r2SCAN+rVV10 with HSE06 band edges predicts that GdAlO3(110) on top of B6O(10-11) (remark: 4f levels left out) has a valence band offset E_v(GdAlO3) − E_v(B6O) of -2.28 eV and a conduction band offset E_c(GdAlO3) − E_c(B6O) of 1.75 eV.
r2SCAN+rVV10 with HSE06 band edges predicts that MgCl2(0001) on top of zinc-blende BN(110) has a valence band offset E_v(MgCl2) − E_v(BN) of -1.01 eV and a conduction band offset E_c(MgCl2) − E_c(BN) of 0.20 eV.
r2SCAN+rVV10 with HSE06 band edges gives ilmenite-type CaSnO3(10-14) on top of SrCN2(01-12) a valence band offset E_v(CaSnO3) − E_v(SrCN2) of -1.32 eV and a conduction band offset E_c(CaSnO3) − E_c(SrCN2) of -0.93 eV.
r2SCAN+rVV10 gives AgInTe2(110) on top of HgCdTe2(112) [zincblende (110)], fit 3 (remark: not checked against measurements) a valence band offset E_v(AgInTe2) − E_v(HgCdTe2) of 0.12 eV and a conduction band offset E_c(AgInTe2) − E_c(HgCdTe2) of 0.45 eV.
r2SCAN+rVV10 with HSE06 band edges gives Fm-3m GeTe(100) on P63/m Si3N4(10-10) a valence band offset E_v(GeTe) − E_v(Si3N4) of 1.82 eV and a conduction band offset E_c(GeTe) − E_c(Si3N4) of -3.69 eV.
r2SCAN+rVV10 with HSE06 band edges gives SrHfO3(010) on top of PbBrF(001) a valence band offset E_v(SrHfO3) − E_v(PbBrF) of 1.49 eV.
r2SCAN+rVV10 with HSE06 band edges predicts that CoAl2O4(110) on top of InGaSb2(100) [zincblende (110)] has a valence band offset E_v(CoAl2O4) − E_v(InGaSb2) of -2.64 eV and a conduction band offset E_c(CoAl2O4) − E_c(InGaSb2) of 2.34 eV.
r2SCAN+rVV10 with HSE06 band edges gives Na2PtO2(001) on top of Ag2O(100) a valence band offset E_v(Na2PtO2) − E_v(Ag2O) of 0.09 eV and a conduction band offset E_c(Na2PtO2) − E_c(Ag2O) of 2.25 eV.
HSE predicts that CdSiAs2(110) on top of BeTe(110) (remark: not checked against measurements) has a valence band offset E_v(CdSiAs2) − E_v(BeTe) of 0.01 eV and a conduction band offset E_c(CdSiAs2) − E_c(BeTe) of -0.91 eV.
r2SCAN+rVV10 with HSE06 band edges gives Fm-3m BaSe(100) on Cmcm La3TaO7(100) a valence band offset E_v(BaSe) − E_v(La3TaO7) of 1.19 eV and a conduction band offset E_c(BaSe) − E_c(La3TaO7) of -1.07 eV.
r2SCAN+rVV10 with HSE06 band edges gives Gd2O3(110) on top of CaCN2(01-12) (remark: 4f levels left out) a valence band offset E_v(Gd2O3) − E_v(CaCN2) of -1.64 eV and a conduction band offset E_c(Gd2O3) − E_c(CaCN2) of -1.10 eV.
r2SCAN+rVV10 with HSE06 band edges predicts that TlInTe2(110) on top of monoclinic HfO2(11-1) has a valence band offset E_v(TlInTe2) − E_v(HfO2) of 3.08 eV and a conduction band offset E_c(TlInTe2) − E_c(HfO2) of -1.67 eV.